formula	case	theory	remark	net Rh growth per cycle (200 °C) [atoms/nm²]
thermal ALD of Rh on Rh(100) from [RhCl(PF3)2]2, then NH3	doses: 10 Pa for 2 s then 100 Pa for 10 s, with 5 s purges	a mean-field microkinetic model on optB88-vdW//rev-vdW-DF2 (worse than guessing on published processes)	this model missed its lab check; depends on steps whose barriers are unknown; saturation is unsure, as dense layers rebuild the surface; no growth of Rh; that may be false, as this functional puts deposition too far uphill	0.080